Simulation summary

Task: estimate the DFT-HSE06 result for Zr substituting for Ca in CaCuIn2 [Cmcm] (1 in 8).
Answer: density of electronic states g(E) within roughly 0.4 eV on either side of the Fermi level 0.299 states/eV per atom

Task: estimate the DFT-HSE06 result for Zr substituting for Y in YSc2In3N6 [P4/mmm] (1 in 4).
Answer: substitution energy -0.64 eV

Q: What does DFT-r2SCAN give for the (110) surface of HfZr2CN2 [I4/mmm] (4.6 Å film)?
A: The mean nearest-neighbour distance is 2.203 angstrom, the z<sub>max</sub> − z<sub>min</sub> of the slab's atomic positions is 2.364 angstrom and the minimum nearest-neighbour distance is 2.183 angstrom.

Q: What does DFT (LDA) give for Sb incorporated on the S sublattice (SbS) (site 2 of 2) in In<sub>3</sub>ScS<sub>6</sub> [R3] (1 in 18) (remark: doubtful: it includes the strain energy of another functional's geometry)?
A: The substitution energy is 2.73 eV.

Q: What does DFT-PBEsol give for AuPdLaGe<sub>2</sub> [P4/nmm]?
A: The second-order elastic constant C<sub>33</sub> is 164.2 GPa, the second-order elastic constant C<sub>44</sub> is 53.49 GPa, the ν (Hill average) is 0.340, the polycrystalline longitudinal sound velocity is 4.153 km s⁻¹, the shear sound speed (polycrystalline) is 2.047 km s⁻¹ and the Debye characteristic temperature from elastic data is 253.7 K.

Task: estimate the DFT-r2SCAN result for the W<sub>2</sub>NbZrN<sub>4</sub>(11-20) surface [P-6m2] (5.9 Å film).
Answer: mean nearest-neighbour distance 2.046 angstrom, z<sub>max</sub> − z<sub>min</sub> of the slab's atomic positions 4.620 angstrom and minimum nearest-neighbour distance 1.964 angstrom

Task: estimate the DFT-r2SCAN result for InZnSr<sub>3</sub> [Cmcm].
Answer: formation enthalpy -0.31 eV per atom

Task: estimate the PET-OMat-S (machine-learned potential) result for Au incorporated on the Ti sublattice (AuTi) in n = 2 Ruddlesden–Popper Ti<sub>2</sub>Sr<sub>3</sub>O<sub>7</sub> (1 in 8).
Answer: substitution energy 10.70 eV

Task: estimate the r²SCAN+D3(BJ)-ATM result for the YHOS(010) surface [P2<sub>1</sub>/m] (3.9 Å film).
Answer: calculated minimum direct energy gap 3.519 eV

Q: What does DFT-HSE06 give for the Bi<sub>2</sub>Co<sub>2</sub>TaSc(110) surface [Pmn2<sub>1</sub>] (7.7 Å film)?
A: The calculated VBM–CBM gap is 0.64 eV.

Task: estimate the DFT-HSE06 result for the (11-20) surface of Hf2GaN [R-3m] (7.9 Å film) (remark: doubtful: it includes the strain energy of another functional's geometry).
Answer: surface energy γ 2.01 J m-2

Task: estimate the DFT-r2SCAN result for Co<sub>2</sub>RhFe<sub>3</sub> [P4/mmm].
Answer: magnetic moment 2.29 μ_B/atom

Task: estimate the DFT-r2SCAN result for Ni<sub>4</sub>RhTa [F-43m].
Answer: atomic volume 11.9 Å³/atom

Q: What does DFT-r2SCAN give for the Al<sub>4</sub>CuPdY<sub>2</sub>(010) surface [Amm2] (4.2 Å film)?
A: The surface energy γ is 1.54 J m-2.

Task: estimate the PET-OMAD-S (machine-learned potential) result for a neutral H interstitial in Hf4PdCu [P4/mmm] (54-atom cell, from the pure elements).
Answer: formation energy E<sub>f</sub> -0.56 eV

Task: estimate the HSEsol result for Y incorporated on the Ba sublattice (YBa) in Ni<sub>3</sub>Ba [P6<sub>3</sub>/mmc] (1 in 8).
Answer: density of electronic states g(E) within roughly 0.4 eV on either side of the Fermi level 0.544 states/eV per atom

Task: estimate the DFT-HSE06 result for Ta<sub>4</sub>Li<sub>3</sub>KO<sub>12</sub> [Im-3].
Answer: calculated width of the largest electronic gap close to E<sub>F</sub> 4.460 eV and calculated electronic gap between occupied and empty levels 4.460 eV

Q: What does DFT-r2SCAN give for Mg incorporated on the Si sublattice (MgSi) in zircon (ZrSiO<sub>4</sub>) (1 in 6)?
A: The cell length a is 6.639 angstrom, the length of lattice vector c is 6.135 angstrom, the doped-site bond distance d<sub>avg</sub>, averaged over the 4 nearest neighbours is 1.846 angstrom and the atomic volume change ΔΩ/Ω<sub>0</sub> is 2.822 %.

Task: estimate the DFT-r2SCAN result for Zn<sub>3</sub>PtBa [Cmc2<sub>1</sub>].
Answer: cell length a 4.364 angstrom, unit cell dimension b 12.26 angstrom, length of lattice vector c 8.176 angstrom, density 8.027 g/cc, mean nearest-neighbour distance 2.675 angstrom and minimum nearest-neighbour distance 2.513 angstrom

Task: estimate the PET-MAD-S 1.6 (machine-learned potential) result for Ti2CAs [P63/mmc].
Answer: formation enthalpy -1.10 eV per atom

Task: estimate the DFT-HSE06 result for the NiHf<sub>4</sub>Ge<sub>4</sub>(110) surface [C2/m] (3.5 Å film).
Answer: calculated VBM–CBM gap 0.00 eV

Q: What does DFT (LDA) give for Cl incorporated on the Br sublattice (ClBr) (site 2 of 2) in K<sub>2</sub>RbSbBr<sub>6</sub> [R3] (1 in 18)?
A: The calculated width of the largest electronic gap close to E<sub>F</sub> is 3.111 eV and the calculated electronic gap between occupied and empty levels is 3.111 eV.

Task: estimate the PET-OMat-S (machine-learned potential) result for a neutral Ga vacancy (VGa) (8-fold site) in Ga<sub>4</sub>Au<sub>6</sub>Sr [P-6m2] (33-atom cell, from the pure elements).
Answer: formation energy E<sub>f</sub> 0.92 eV

Task: estimate the DFT-r2SCAN result for the Cu<sub>2</sub>Sr<sub>3</sub>Ba(110) surface [C2/m] (8.3 Å film).
Answer: density of electronic states g(E) within roughly 0.2 eV on either side of the Fermi level 0.881 states/eV per atom

Task: estimate the PET-MAD-S 1.6 (machine-learned potential) result for the (11-20) surface of Lu2O2Se [P-3m1] (3.7 Å film).
Answer: surface energy γ 1.14 J m-2

Task: estimate the rVV10 result for Sn<sub>2</sub>NbTe<sub>2</sub>S<sub>2</sub>Se<sub>2</sub> [Cm].
Answer: formation enthalpy -0.42 eV per atom

Task: estimate the DFT-PBEsol result for Cd incorporated on the Pb sublattice (CdPb) in Pb<sub>2</sub>ScBa<sub>3</sub>O<sub>9</sub> [P-3m1] (1 in 4).
Answer: density of electronic states g(E) within roughly 0.4 eV on either side of the Fermi level 0.712 states/eV per atom

Q: What does DFT-r2SCAN give for AlCo<sub>4</sub>B [I422]?
A: The atomic volume is 10.2 Å³/atom.

Q: What does rVV10 give for an isolated sheet of In<sub>6</sub>TeS<sub>2</sub>Se<sub>3</sub> [Cm] (2 layers)?
A: The energy of cleavage is 0.34 J m-2.

Task: estimate the r²SCAN+rVV10 result for the Ni<sub>5</sub>Ir<sub>4</sub>(110) surface [I4/mmm] (16.5 Å film).
Answer: density of electronic states g(E) within roughly 0.2 eV on either side of the Fermi level 1.483 states/eV per atom

Task: estimate the DFT-r2SCAN result for a neutral H interstitial in TiNb2WAl12 [Cmm2] (48-atom cell, from the pure elements).
Answer: formation energy E<sub>f</sub> 0.60 eV

Q: What does optPBE-vdW give for the Ni<sub>6</sub>GeTe<sub>2</sub>(100) surface [I4mm] (3.7 Å film) (remark: doubtful: it includes the strain energy of another functional's geometry)?
A: The surface energy γ is 1.15 J m-2.